When CaO$_{6}$V$_{2}$ (No. 12) (-1.5% isotropic strain within the (001) plane) is calculated with r2SCAN, the low-frequency dielectric constant is 10.5. In experiments on unstrained CaO6V2 (C2/m), the static permittivity is 10.2 (ceramic, microwave frequency).